Relaxed structures from a DFT study of the reaction Al-O + H2 → Al-H + H-O of one molecule with one Al-O bond in amorphous LaAlO3

They can include metastable forms, forms that only their symmetry keeps from distorting, and reference structures, such as a clean host or a free molecule. Many lattices were held, and may come from another functional. Learned potentials proposed many of the starting structures, and made any amorphous part.

A cell of the film with the gas or its products, at a minimum along the reaction's path (21 Al, 2 H, 21 La and 63 O atoms), relaxed in r2SCAN+rVV10:
107
Lattice="11.3085 -0.0974 0.2055 -0.0969 11.4172 0.0077 0.2044 0.0072 11.6078" pbc="T T T"
O 11.02 3.265 0.429
Al 9.414 4.234 0.509
La 3.588 5.938 0.568
O 1.011 5.968 0.589
O 8.256 5.785 0.666
Al 1.246 10.473 0.703
O 2.427 3.743 0.833
O 0.837 0.744 0.981
O 5.295 3.906 1.007
O 6.276 10.044 0.996
O 3.771 1.283 1.177
O 8.225 3.056 1.192
Al 0.629 4.413 1.388
Al 3.913 2.989 1.452
H 2.269 7.993 1.498
O 0.176 9.282 1.625
O 5.352 6.954 1.77
La 10.149 7.191 1.787
H 2.823 8.09 1.992
O 8.727 11.338 1.951
O 10.217 4.847 2.12
Al 7.645 9.98 2.137
O 8.155 8.294 2.236
La 6.953 4.998 2.386
O 2.182 10.519 2.499
La 4.631 10.683 2.547
La 1.611 1.465 2.897
O 1.063 4.085 3.097
La 8.138 1.679 3.192
O 3.696 3.187 3.229
O 3.328 5.925 3.246
Al 0.709 9.826 3.194
O 5.927 1.46 3.314
Al 4.704 6.997 3.442
Al 2.611 4.486 3.841
O 6.904 10.198 3.793
O 4.048 8.589 3.876
O 11.273 11.129 4.096
O 8.106 3.969 4.218
O 9.866 6.853 4.202
Al 4.699 2.174 4.304
O 6.093 6.327 4.319
O 0.934 8.443 4.303
O 3.58 0.795 4.351
La 7.756 8.016 4.728
La 10.31 4.515 4.87
Al 2.606 8.541 4.927
O 0.292 2.22 5.075
O 9.014 1.046 5.329
Al 10.697 0.596 5.41
Al 10.853 7.634 5.449
O 2.336 4.077 5.513
O 5.185 2.868 5.793
Al 3.327 0.145 5.94
O 2.541 9.999 5.889
O 9.79 8.921 6.005
O 3.01 7.364 6.125
La 6.976 11.292 6.194
Al 1.465 2.734 6.291
La 6.943 4.43 6.297
O 11.263 6.277 6.48
O 8.059 6.491 6.672
O 2.47 1.392 6.842
O 6.683 8.886 6.836
O 4.702 11.312 6.877
O 10.959 -0.032 7.014
O 9.186 3.989 7.014
La 2.082 5.672 7.327
La 4.359 8.846 7.39
Al 9.881 9.934 7.434
O 0.76 3.559 7.637
O 6.997 1.567 7.746
Al 7.082 7.422 7.792
O 5.474 6.62 7.868
O 8.443 10.761 7.966
La 4.743 2.108 8.129
La 9.399 1.901 8.164
La 9.76 5.787 8.608
La 1.235 11.213 8.614
O 6.226 4.042 8.665
O 10.796 9.205 8.703
O 3.561 4.543 8.927
O 2.848 9.607 8.86
Al 5.132 5.369 9.066
O 0.818 5.784 9.324
O 8.001 7.369 9.268
O 11.217 1.394 9.639
O 2.852 1.411 9.841
La 1.369 3.304 9.938
O 5.272 9.022 9.995
La 7.055 10.831 9.981
O 8.381 1.329 10.311
O 9.292 4.155 10.279
O 5.449 1.115 10.384
Al 3.555 9.125 10.37
Al 10.463 9.152 10.42
O 5.522 5.961 10.658
Al 1.082 6.86 10.669
La 7.048 3.168 10.767
O 2.679 7.641 10.751
O 0.443 10.347 10.788
O 10.831 7.55 11.002
O 8.935 9.785 10.983
Al 3.87 0.728 11.099
La 7.055 7.679 11.446
O 3.168 10.457 11.511
La 10.237 0.753 11.693

A cell of the film with the gas or its products, at a minimum along the reaction's path (21 Al, 2 H, 21 La and 63 O atoms), relaxed in r2SCAN+rVV10:
107
Lattice="11.3085 -0.0974 0.2055 -0.0969 11.4172 0.0077 0.2044 0.0072 11.6078" pbc="T T T"
O 11.069 3.273 0.323
Al 9.446 4.187 0.39
O 8.266 5.684 0.527
La 3.59 5.894 0.535
O 1 5.966 0.601
Al 1.185 10.46 0.638
O 2.445 3.731 0.767
O 0.796 0.742 0.931
O 5.337 3.79 0.911
O 6.206 10.045 0.969
O 3.749 1.253 1.132
O 8.328 2.913 1.064
Al 0.622 4.401 1.322
Al 3.922 2.957 1.395
O 0.142 9.228 1.572
O 5.489 6.648 1.681
La 10.106 7.158 1.748
O 8.758 11.272 1.718
O 10.185 4.8 2.039
Al 7.656 9.948 2.011
O 8.085 8.25 2.19
La 7.082 4.747 2.306
O 2.145 10.49 2.376
La 4.636 10.745 2.506
La 1.581 1.467 2.83
O 1.052 4.074 3.025
Al 0.67 9.826 3.111
La 8.13 1.449 3.152
O 3.663 3.207 3.167
O 3.317 5.985 3.208
O 5.853 1.492 3.257
Al 4.903 6.693 3.348
O 7.057 10.408 3.682
Al 2.587 4.521 3.767
O 5.095 8.376 3.822
O 11.264 11.148 4.025
O 8.219 3.734 4.146
O 6.185 5.888 4.24
O 9.76 6.811 4.152
Al 4.625 2.18 4.267
H 4.29 8.723 4.288
H 3.247 9.523 4.313
O 3.487 0.802 4.351
O 0.712 8.568 4.383
La 7.585 7.961 4.634
La 10.319 4.473 4.807
O 0.299 2.199 5.069
O 9.018 0.982 5.288
Al 2.156 8.879 5.318
Al 10.705 0.566 5.387
O 2.264 4.18 5.439
Al 10.641 7.638 5.431
O 5.054 2.899 5.751
Al 3.21 0.233 5.977
O 9.578 8.915 5.992
O 2.923 7.595 6.134
La 6.959 11.259 6.141
La 6.978 4.266 6.184
Al 1.443 2.829 6.259
O 2.089 10.29 6.309
O 11.21 6.347 6.465
O 7.983 6.41 6.542
O 6.649 8.83 6.772
O 4.631 11.289 6.803
O 2.482 1.558 6.878
O 9.234 3.967 6.932
O 10.864 -0.064 7.002
La 2.073 5.767 7.264
Al 9.759 9.919 7.423
O 7.002 1.697 7.476
La 4.372 8.897 7.47
O 0.707 3.702 7.56
Al 7.036 7.328 7.686
O 5.378 6.627 7.791
O 8.33 10.758 7.974
La 9.377 1.875 8.069
La 4.718 2.144 8.064
La 9.773 5.735 8.518
O 6.228 4.045 8.601
La 1.194 11.15 8.576
O 10.681 9.18 8.68
O 3.548 4.484 8.772
O 2.708 9.411 8.882
Al 5.098 5.342 8.963
O 7.945 7.211 9.166
O 0.917 5.839 9.308
O 11.228 1.426 9.53
O 2.843 1.405 9.772
La 1.398 3.318 9.803
O 5.21 9.033 9.931
La 7.023 10.765 10.054
O 8.349 1.287 10.188
O 9.338 4.072 10.166
O 5.436 1.105 10.329
Al 3.509 9.104 10.385
Al 10.386 9.107 10.406
O 5.438 5.934 10.559
La 7.055 3.138 10.67
Al 1.1 6.88 10.696
O 0.322 10.358 10.757
O 2.679 7.672 10.947
Al 3.846 0.732 11.036
O 10.831 7.524 10.985
O 8.784 9.521 10.968
La 7.083 7.53 11.369
O 3.103 10.488 11.424
La 10.249 0.923 11.607

A cell of the film after the reaction (21 Al, 2 H, 21 La and 63 O atoms), relaxed in r2SCAN+rVV10:
107
Lattice="11.3085 -0.0974 0.2055 -0.0969 11.4172 0.0077 0.2044 0.0072 11.6078" pbc="T T T"
O 11.071 3.27 0.324
Al 9.447 4.186 0.389
O 8.262 5.677 0.521
La 3.588 5.895 0.534
O 1.001 5.964 0.595
Al 1.185 10.455 0.639
O 2.449 3.731 0.764
O 0.8 0.736 0.936
O 5.343 3.784 0.913
O 6.201 10.047 0.967
O 3.754 1.252 1.135
O 8.333 2.91 1.064
Al 0.623 4.4 1.319
Al 3.923 2.957 1.394
O 0.145 9.227 1.575
O 5.486 6.645 1.678
La 10.106 7.159 1.741
O 8.755 11.268 1.707
O 10.186 4.803 2.034
Al 7.655 9.942 2.004
O 8.082 8.244 2.182
La 7.082 4.748 2.307
O 2.154 10.481 2.386
La 4.636 10.743 2.514
La 1.582 1.469 2.834
O 1.052 4.071 3.021
La 8.13 1.445 3.148
Al 0.673 9.825 3.113
O 3.667 3.21 3.165
O 3.313 5.987 3.207
O 5.856 1.483 3.293
Al 4.901 6.695 3.345
O 7.063 10.399 3.678
Al 2.586 4.521 3.764
O 5.086 8.379 3.811
O 11.265 11.148 4.024
O 8.222 3.735 4.143
O 9.766 6.819 4.147
O 6.183 5.891 4.236
Al 4.617 2.187 4.279
H 4.293 8.734 4.293
O 3.473 0.814 4.358
O 0.721 8.572 4.388
H 3.279 9.55 4.363
La 7.589 7.957 4.63
La 10.32 4.476 4.806
O 0.297 2.198 5.069
O 9.017 0.977 5.279
Al 2.158 8.889 5.329
Al 10.704 0.564 5.386
O 2.254 4.182 5.435
Al 10.646 7.642 5.43
O 5.031 2.922 5.759
Al 3.203 0.234 5.981
O 9.581 8.918 5.99
O 2.922 7.603 6.144
La 6.957 11.259 6.133
La 6.979 4.255 6.184
Al 1.439 2.829 6.26
O 2.069 10.301 6.316
O 11.211 6.349 6.463
O 7.985 6.403 6.534
O 6.652 8.824 6.766
O 4.627 11.292 6.803
O 2.478 1.562 6.884
O 9.239 3.965 6.929
O 10.856 -0.059 7.005
La 2.078 5.767 7.26
O 7.005 1.714 7.445
Al 9.752 9.922 7.423
La 4.381 8.898 7.474
O 0.704 3.705 7.56
Al 7.039 7.32 7.678
O 5.38 6.623 7.789
O 8.32 10.76 7.973
La 9.376 1.873 8.067
La 4.716 2.145 8.063
La 9.778 5.731 8.514
O 6.23 4.041 8.605
La 1.19 11.15 8.579
O 10.675 9.186 8.682
O 3.549 4.48 8.768
O 2.711 9.415 8.881
Al 5.098 5.339 8.961
O 7.945 7.199 9.159
O 0.922 5.84 9.303
O 11.227 1.428 9.531
O 2.842 1.405 9.777
La 1.401 3.32 9.799
O 5.21 9.032 9.929
La 7.022 10.762 10.065
O 8.348 1.285 10.186
O 9.344 4.069 10.166
O 5.437 1.103 10.328
Al 3.509 9.106 10.384
Al 10.382 9.106 10.407
O 5.433 5.931 10.558
La 7.058 3.139 10.671
Al 1.102 6.88 10.691
O 0.317 10.357 10.76
O 2.68 7.673 10.945
Al 3.847 0.731 11.039
O 10.832 7.522 10.982
O 8.776 9.503 10.971
La 7.084 7.522 11.363
O 3.102 10.487 11.426
La 10.253 0.934 11.61

A cell of the film with the gas or its products, at a minimum along the reaction's path (21 Al, 2 H, 21 La and 63 O atoms), relaxed in r2SCAN+rVV10:
107
Lattice="11.3335 0.2882 -0.0086 0.2871 11.6971 -0.0425 -0.0135 -0.0481 11.3917" pbc="T T T"
Al 6.68 5.786 0.001
O 10.905 7.556 -0.03
O 0.835 9.94 0.005
Al 2.585 9.722 0.107
O 3.114 8.072 0.412
Al 10.749 9.248 0.423
O 5.619 1.401 0.487
Al 2.247 3.753 0.556
La 11.168 1.102 0.671
O 8.132 6.336 0.848
O 5.472 6.756 0.846
O 9.387 3.063 0.955
Al 5.442 3.034 1.126
La 10.316 5.228 1.058
O 1.691 5.345 1.079
O 3.289 10.865 1.224
O 0.984 2.778 1.284
O 3.729 3.314 1.348
Al 4.139 7.49 1.723
La 5.825 10.924 1.986
O 9.227 0.468 2.06
H 4.394 1.339 2.154
O 10.559 9.481 2.225
O 7.738 9.665 2.363
O 5.039 8.758 2.574
Al 9.187 10.599 2.641
O 6.251 3.111 2.69
La 7.225 7.456 2.747
H 4.311 1.03 2.844
Al 1.885 5.768 2.829
Al 2.5 10.764 2.807
O 0.909 0.236 2.912
O 3.45 6.56 3.02
La 8.688 2.627 3.095
O 0.482 6.741 3.145
La 2.34 2.17 3.219
O 9.443 4.931 3.221
Al 0.363 8.431 3.418
O 1.927 9.226 3.397
O 6.57 0.523 3.921
O 2.146 4.401 3.946
O 3.796 11.22 3.886
Al 5.958 2.162 4.168
O 9.027 10.658 4.44
O 5.936 6.971 4.645
O 8.94 7.453 4.62
O 4.325 2.384 4.668
Al 9.655 5.748 4.747
La 4.11 8.833 4.81
La 4.496 5.004 4.854
O 11.055 9.137 5.068
O 9.729 1.935 5.151
O 7.101 2.933 5.218
Al 7.412 11.14 5.23
La 0.295 11.553 5.217
Al 9.287 9.077 5.256
O 1.619 1.546 5.379
O 11.158 5.645 5.627
O 5.802 10.419 5.687
O 8.605 5.072 6.017
O 3.11 7.048 6.096
La 3.689 0.524 6.232
Al 8.34 2.201 6.205
La 1.368 3.697 6.255
O 7.936 9.441 6.34
O 2.384 10.551 6.54
O 7.476 0.63 6.599
La 7.355 6.857 6.63
O 3.429 4.139 6.716
La 0.729 7.25 6.734
O 5.434 5.633 7.081
Al 4.238 6.897 7.423
O 5.236 8.377 7.447
Al 6.39 9.763 7.376
O 11.044 11.852 7.458
O 8.959 2.543 7.84
O 9.566 7.127 7.772
La 10.057 4.812 7.927
O 5.695 11.297 8.113
Al 6.748 0.778 8.212
O 0.913 5.418 8.18
O 0.404 2.468 8.253
Al 10.377 1.595 8.376
O 3.265 1.807 8.376
O 6.142 2.329 8.725
La 4.585 4.016 8.666
La 1.41 10.468 8.674
O 1.015 8.25 8.764
O 7.295 9.221 8.947
O 3.743 6.561 9.062
Al 1.811 2.225 9.305
O 7.649 0.287 9.619
O 6.743 6.449 9.787
La 8.932 7.448 9.922
O 3.416 9.986 9.972
O 10.125 1.429 10.074
O 9.466 4.95 10.117
La 1.619 6.459 10.148
La 5.192 8.271 10.071
La 4.256 0.403 10.221
O 2.356 3.69 10.195
Al 7.768 10.394 10.244
O 1.722 0.796 10.315
La 8.118 2.611 10.421
O 9.233 9.714 11.004
O 6.216 10.252 11.133
O 6.214 4.053 11.341

A cell of the film after the reaction (21 Al, 2 H, 21 La and 63 O atoms), relaxed in r2SCAN+rVV10:
107
Lattice="11.3335 0.2882 -0.0086 0.2871 11.6971 -0.0425 -0.0135 -0.0481 11.3917" pbc="T T T"
Al 6.663 5.785 -0.009
O 0.813 9.96 0.003
Al 2.562 9.734 0.091
O 5.742 1.42 0.31
O 3.084 8.086 0.402
Al 10.724 9.269 0.419
Al 2.247 3.77 0.539
La 11.183 1.146 0.694
O 8.109 6.38 0.825
O 5.451 6.767 0.836
O 9.428 3.096 0.916
La 10.301 5.278 0.987
Al 5.471 2.973 1.103
O 1.66 5.351 1.066
O 3.773 3.357 1.246
O 3.288 10.884 1.2
O 1.066 2.737 1.301
Al 4.116 7.509 1.709
La 5.76 11.037 1.804
O 9.193 0.531 2.119
O 10.537 9.518 2.229
O 7.678 9.767 2.283
O 5.005 8.809 2.524
H 4.768 1.473 2.607
O 6.425 3.168 2.588
Al 9.15 10.634 2.628
La 7.192 7.544 2.691
Al 1.869 5.768 2.814
Al 2.562 10.782 2.812
O 0.995 0.265 2.913
O 3.425 6.587 3.011
La 2.606 2.103 3.133
La 8.816 2.758 3.135
O 9.478 5.029 3.158
O 0.508 6.789 3.165
Al 0.366 8.478 3.419
O 1.934 9.282 3.435
O 2.167 4.377 3.894
O 3.912 11.257 3.858
Al 5.878 2.168 3.96
O 6.183 0.331 4.131
H 5.518 11.675 4.134
O 8.928 10.656 4.425
O 5.906 7.041 4.62
O 8.914 7.497 4.585
Al 9.622 5.803 4.705
O 4.406 2.565 4.788
La 4.124 8.807 4.79
La 4.412 5.043 4.873
O 7.228 2.644 4.996
O 11.041 9.183 5.064
O 9.868 1.962 5.208
La 0.391 11.575 5.213
O 1.741 1.537 5.333
Al 9.283 9.092 5.257
Al 7.386 10.998 5.359
O 11.109 5.643 5.596
O 5.743 10.339 5.782
O 8.528 5.066 5.905
La 1.305 3.656 6.149
O 3.091 7.082 6.093
Al 8.389 2.077 6.162
La 3.689 0.579 6.309
O 7.921 9.438 6.355
O 7.49 0.555 6.616
La 7.315 6.854 6.592
O 2.374 10.641 6.571
La 0.698 7.226 6.714
O 3.286 4.265 6.774
O 5.405 5.62 7.066
Al 4.195 6.872 7.433
Al 6.336 9.726 7.445
O 11.009 11.84 7.445
O 5.207 8.336 7.509
O 9.508 7.119 7.699
O 8.902 2.504 7.819
La 9.997 4.788 7.873
O 5.685 11.295 8.143
Al 6.749 0.774 8.21
O 0.358 2.464 8.201
O 0.816 5.426 8.166
Al 10.335 1.583 8.368
O 3.224 1.847 8.359
O 6.089 2.309 8.679
La 4.542 4.024 8.668
O 0.968 8.245 8.739
La 1.339 10.471 8.693
O 7.289 9.203 8.944
O 3.7 6.532 9.07
Al 1.75 2.257 9.276
O 7.679 0.272 9.588
O 6.718 6.462 9.778
La 8.919 7.45 9.877
O 3.381 10.001 9.954
O 10.129 1.429 10.075
O 9.469 5.016 10.068
La 1.566 6.442 10.118
La 5.151 8.248 10.08
La 4.211 0.437 10.165
O 2.284 3.719 10.17
Al 7.756 10.39 10.22
O 1.697 0.818 10.281
La 8.064 2.547 10.469
O 9.209 9.723 10.998
O 6.176 10.263 11.054
O 6.215 4.052 11.306
O 10.871 7.534 11.355

A cell of the film with the gas or its products, at a minimum along the reaction's path (21 Al, 2 H, 21 La and 63 O atoms), relaxed in r2SCAN+rVV10:
107
Lattice="11.3335 0.2882 -0.0086 0.2871 11.6971 -0.0425 -0.0135 -0.0481 11.3917" pbc="T T T"
Al 6.63 5.744 -0.003
O 0.791 9.924 -0.031
Al 2.53 9.672 0.076
O 3.064 8.031 0.405
Al 10.7 9.255 0.406
Al 2.285 3.79 0.574
La 11.193 1.101 0.653
O 5.207 1.354 0.723
O 8.09 6.329 0.809
O 9.476 3.098 0.94
O 5.434 6.724 0.858
La 10.296 5.298 1.04
O 1.586 5.336 1.064
Al 5.394 3.036 1.186
O 3.221 10.84 1.169
O 1.14 2.666 1.252
O 3.763 3.577 1.47
Al 4.092 7.473 1.727
La 5.718 11.019 2.03
O 9.256 0.507 2.085
O 10.538 9.495 2.214
O 7.73 9.728 2.151
O 4.971 8.769 2.547
Al 9.152 10.627 2.609
O 6.345 3.035 2.665
La 7.196 7.49 2.671
Al 1.833 5.739 2.818
Al 2.48 10.749 2.766
O 0.916 0.235 2.889
O 3.383 6.553 3.018
La 2.525 2.071 3.135
La 8.765 2.666 3.098
O 0.452 6.751 3.144
O 9.417 4.997 3.189
Al 0.329 8.444 3.414
O 1.9 9.243 3.428
O 3.82 11.283 3.768
O 2.108 4.344 3.898
H 7.003 9.488 3.857
O 6.542 0.471 3.976
Al 6.028 2.142 4.164
O 8.969 10.641 4.413
H 6.721 9.16 4.48
O 4.393 2.396 4.613
O 5.908 6.952 4.592
O 8.897 7.502 4.599
Al 9.626 5.809 4.714
La 4.45 5.014 4.809
La 4.073 8.877 4.817
O 11.03 9.155 5.071
O 9.789 1.939 5.164
O 7.184 2.9 5.197
La 0.336 11.562 5.164
O 1.683 1.536 5.311
Al 9.262 9.104 5.278
Al 7.386 11.132 5.307
O 11.129 5.678 5.591
O 5.726 10.498 5.816
O 8.582 5.115 5.977
La 1.328 3.672 6.146
O 3.102 7.082 6.079
Al 8.385 2.162 6.213
La 3.712 0.581 6.251
O 7.91 9.495 6.384
O 2.431 10.548 6.484
La 7.308 6.866 6.587
O 7.493 0.631 6.662
O 3.392 4.097 6.66
La 0.736 7.255 6.694
O 5.389 5.643 7.041
Al 4.217 6.915 7.417
Al 6.349 9.799 7.448
O 11.08 11.88 7.419
O 5.225 8.383 7.468
O 9.515 7.154 7.746
O 9.013 2.57 7.824
La 10.056 4.851 7.863
O 0.903 5.428 8.14
O 0.443 2.502 8.219
O 5.693 11.345 8.194
Al 6.746 0.819 8.278
Al 10.432 1.62 8.352
O 3.302 1.817 8.377
La 4.573 4.017 8.625
La 1.404 10.453 8.625
O 6.209 2.419 8.698
O 0.985 8.24 8.731
O 3.709 6.565 9.048
O 7.249 9.246 8.999
Al 1.833 2.24 9.283
O 7.591 0.35 9.734
O 6.686 6.407 9.782
La 8.875 7.465 9.893
O 3.369 9.926 9.944
O 10.15 1.447 10.043
O 9.459 4.956 10.073
La 1.58 6.453 10.112
La 5.161 8.255 10.101
O 1.696 0.764 10.226
O 2.404 3.678 10.21
La 4.176 0.349 10.257
Al 7.705 10.427 10.306
La 8.22 2.73 10.367
O 9.197 9.723 10.982
O 6.123 10.287 11.146
O 10.838 7.516 11.335
O 6.223 3.985 11.37

A cell of the film after the reaction (21 Al, 2 H, 21 La and 63 O atoms), relaxed in r2SCAN+rVV10:
107
Lattice="11.3335 0.2882 -0.0086 0.2871 11.6971 -0.0425 -0.0135 -0.0481 11.3917" pbc="T T T"
Al 6.678 5.707 0.011
O 0.841 9.902 -0.033
Al 2.573 9.622 0.09
O 3.053 7.961 0.379
Al 10.747 9.231 0.391
Al 2.298 3.783 0.6
La 11.234 1.091 0.689
O 5.338 1.299 0.683
O 8.118 6.333 0.827
O 5.433 6.641 0.834
O 9.507 3.071 0.929
La 10.301 5.27 1
O 1.601 5.326 1.101
Al 5.457 2.979 1.169
O 3.306 10.778 1.174
O 1.153 2.671 1.3
O 3.808 3.5 1.431
Al 4.09 7.384 1.68
La 5.856 10.865 1.879
O 7.865 9.679 1.955
O 9.247 0.511 2.094
O 10.628 9.527 2.202
O 4.964 8.72 2.417
O 6.424 2.967 2.644
Al 9.204 10.602 2.574
La 7.202 7.581 2.701
Al 1.824 5.749 2.845
Al 2.606 10.766 2.787
O 1.038 0.247 2.902
O 3.396 6.526 3.014
La 8.887 2.684 3.137
La 2.561 2.114 3.175
O 9.512 4.98 3.17
O 0.505 6.811 3.216
Al 0.397 8.505 3.442
O 1.972 9.312 3.519
O 3.982 11.347 3.756
O 2.092 4.358 3.929
H 6.569 9.632 4.04
H 5.058 0.12 4.092
O 6.064 0.437 4.125
Al 6.028 2.236 4.181
O 8.861 10.638 4.344
O 5.886 6.987 4.598
O 8.917 7.505 4.567
O 4.428 2.572 4.666
Al 9.629 5.816 4.69
La 4.28 8.833 4.771
La 4.374 5.072 4.86
O 7.367 2.703 5.122
O 11.006 9.21 5.067
O 9.914 1.833 5.177
Al 9.229 9.123 5.226
Al 7.187 10.846 5.213
La 0.478 11.505 5.226
O 1.77 1.547 5.338
O 11.108 5.649 5.596
O 8.539 5.119 5.904
O 5.567 10.473 5.983
O 3.117 7.086 6.078
Al 8.471 1.886 6.188
La 1.308 3.657 6.189
O 7.829 9.408 6.323
La 3.709 0.628 6.411
O 7.433 0.456 6.593
La 7.309 6.871 6.588
O 2.395 10.695 6.615
La 0.715 7.227 6.672
O 3.342 4.125 6.756
O 5.389 5.628 7.047
Al 4.202 6.891 7.435
O 11.044 11.802 7.443
O 5.233 8.332 7.542
Al 6.321 9.77 7.51
O 9.499 7.093 7.736
O 9.002 2.436 7.795
La 9.986 4.788 7.815
O 0.833 5.391 8.126
Al 6.775 0.773 8.242
O 0.448 2.441 8.226
O 5.705 11.317 8.291
Al 10.44 1.556 8.367
O 3.323 1.837 8.464
O 6.222 2.375 8.653
La 4.613 4.016 8.665
O 0.988 8.193 8.708
La 1.338 10.423 8.723
O 7.309 9.192 8.966
O 3.706 6.511 9.062
Al 1.823 2.24 9.328
O 7.672 0.311 9.672
O 6.709 6.366 9.788
La 8.9 7.425 9.89
O 9.438 4.901 10.043
O 3.386 9.893 9.952
O 10.201 1.399 10.067
La 1.569 6.393 10.09
La 5.176 8.191 10.104
O 2.354 3.702 10.233
Al 7.784 10.389 10.239
La 4.178 0.322 10.278
O 1.714 0.769 10.284
La 8.232 2.648 10.38
O 9.293 9.708 10.894
O 6.19 10.23 11.066
O 10.869 7.486 11.34
O 6.277 3.944 11.362
